Within DFT-HSE06, GaNaO$_2$ (R$\bar{3}$m, No. 166) is found to have a theoretical band-gap energy of 5.03 eV. Within DFT-HSE06, F$_2$TeTh (R3m, No. 160) is found to have a theoretical band-gap energy of 2.92 eV. Na3TaO4 (C2/c) was studied in r2SCAN+rVV10, where its theoretical band-gap energy equals 5.26 eV. Within DFT-PBE, anyuiite (AuPb$_2$) is found to have a theoretical band-gap energy of 0.00 eV. Experimentally, AuPb2 (I4/mcm) has a band gap of 0 eV (a metal, no gap). YCuSe2 (P2/m) was studied in DFT-HSE06, where its theoretical band-gap energy equals 1.61 eV. Within r2SCAN+rVV10, AuThN (P4/nmm) (no spin) is found to have a theoretical band-gap energy of 0.00 eV. P$_5$ReSiW$_3$ (Cm, No. 8) was studied in DFT-r2SCAN, where its theoretical band-gap energy equals 0.00 eV. Within DFT-HSE06, MgNaSb (P4/nmm, No. 129) is found to have a theoretical band-gap energy of 1.59 eV. Within HSE06+D3, GeO$_3$Pb (R$\bar{3}$, No. 148) is found to have a theoretical band-gap energy of 3.79 eV. In experiments on GeO3Pb (phase not stated), the optical gap is 3.94 eV (powder, nanostructure, flower-like microstructures of nanorods 100-300 nm wide, optical absorption edge). Within r2SCAN+rVV10, Br$_3$Cu$_2$Rb (Cmcm, No. 63) is found to have a theoretical band-gap energy of 2.13 eV. Al$_8$Ba$_3$Sr (P4/mmm, No. 123) was studied in DFT-r2SCAN, where its theoretical band-gap energy equals 0.00 eV. Ba(BrO3)2·H2O (C2/c) was studied in evGW0, where its theoretical band-gap energy equals 8.08 eV. Cl$_6$CoNaTl$_2$ (Fm$\bar{3}$m, No. 225) was studied in DFT-HSE06, where its theoretical band-gap energy equals 2.75 eV. Within r2SCAN+rVV10, InLuS$_2$ (R$\bar{3}$m, No. 166) is found to have a theoretical band-gap energy of 0.90 eV. Within DFT-HSE06, Ba$_2$Sb$_2$Sr (Pnma, No. 62) is found to have a theoretical band-gap energy of 1.04 eV. Within DFT-HSE06, GeNO$_2$Sc (C2/m, No. 12) is found to have a theoretical band-gap energy of 4.67 eV. Within DFT-HSE06, rock-salt CsH is found to have a theoretical band-gap energy of 3.26 eV. Experiment gives CsH (Fm-3m) a band gap of 4.4 eV (at zero pressure). K3LaV2O8 (C2/m) was studied in DFT-HSE06, where its theoretical band-gap energy equals 5.07 eV. Within r2SCAN+rVV10, NTeTh (I4/mmm, No. 139) (non-spin-polarized) is found to have a theoretical band-gap energy of 0.10 eV. AgMgPt$_8$ (Pm, No. 6) was studied in DFT-PBE, where its theoretical band-gap energy equals 0.00 eV. O$_5$Ra$_2$Sc$_2$ (Ima2, No. 46) was studied in DFT-HSE06, where its theoretical band-gap energy equals 3.60 eV. Within DD-r2SCANH with spin-orbit coupling, H$_2$O$_6$P$_2$Zr (P$\bar{3}$, No. 147) is found to have a theoretical band-gap energy of 8.17 eV. Cu2As4S3Cl2 (P21/m) was studied in DFT-HSE06, where its theoretical band-gap energy equals 2.60 eV. CeTc$_2$ (Fd$\bar{3}$m, No. 227) was studied in DFT-PBE, where its theoretical band-gap energy equals 0.00 eV. BaSrSi2O6 (P21) was studied in DFT-r2SCAN, where its theoretical band-gap energy equals 5.26 eV. Within DFT-HSE06, Cl$_6$HgPb (C2, No. 5) is found to have a theoretical band-gap energy of 2.27 eV. Within DFT-r2SCAN, AlF$_6$LiSr (P$\bar{3}$1c, No. 163) is found to have a theoretical band-gap energy of 8.35 eV. In the lab, AlF6LiSr (P-31c) shows an optical gap of 10.4 eV (optical absorption edge). O$_9$P$_2$Si$_2$ (R$\bar{3}$m, No. 166) was studied in DFT-r2SCAN, where its theoretical band-gap energy equals 5.53 eV. Within DFT-r2SCAN, Al$_5$CuMo$_2$ (P4$_2$/nnm, No. 134) is found to have a theoretical band-gap energy of 0.00 eV. Within DFT-HSE06, ZrCl4 (Pca21) is found to have a theoretical band-gap energy of 4.85 eV. Within DFT-HSE06, CuNaSe (P6$_3$/mmc, No. 194) is found to have a theoretical band-gap energy of 1.15 eV. MgS$_7$W$_2$ (C2, No. 5) was studied in DD-r2SCANH with spin-orbit coupling, where its theoretical band-gap energy equals 3.03 eV.